Task: estimate the r2SCAN+D3(BJ) result for ZrTe2 (zirconium ditelluride) [P63mc, hexagonal] (+2.4% strain applied along the [11-20] axis) (remark: doubtful: the cell may not be fully relaxed).
Answer: shortest distance from Zr to its first shell of neighbours 2.893 Å and longest distance from Zr to its first shell of neighbours 2.920 Å

Task: estimate the DFT (r2SCAN) result for Mo2TaHfZr4C8 [C2/m, monoclinic].
Answer: shortest distance from Zr to its first shell of neighbours 2.300 Å and longest distance from Zr to its first shell of neighbours 2.337 Å

Q: What does DFT (r2SCAN) give for ordered Zr0.75Ti0.25CoGe [Pm, monoclinic]?
A: The shortest distance from Zr to its first shell of neighbours is 2.693 Å and the longest distance from Zr to its first shell of neighbours is 3.476 Å.

Task: estimate the DFT (r2SCAN) result for Ba2YZrO6 [C2/m].
Answer: shortest distance from Zr to its first shell of neighbours 2.098 Å and longest distance from Zr to its first shell of neighbours 2.100 Å

Q: What does DFT (r2SCAN) give for ordered NiZr0.5Ti0.5 [C2/m, monoclinic]?
A: The shortest distance from Zr to its first shell of neighbours is 2.604 Å and the longest distance from Zr to its first shell of neighbours is 2.694 Å.

Task: estimate the DFT (r2SCAN) result for Co2Zr8N [C2/m, monoclinic].
Answer: shortest distance from Zr to its first shell of neighbours 2.240 Å and longest distance from Zr to its first shell of neighbours 2.603 Å

Task: estimate the DFT (r2SCAN) result for Ag3CuTi4Zr4 [Cm, monoclinic].
Answer: shortest distance from Zr to its first shell of neighbours 2.941 Å and longest distance from Zr to its first shell of neighbours 3.148 Å

Q: What does r2SCAN+D3(BJ) give for ZrSe3 (zirconium triselenide) [P21/m, monoclinic]?
A: The shortest distance from Zr to its first shell of neighbours is 2.733 Å and the longest distance from Zr to its first shell of neighbours is 2.883 Å.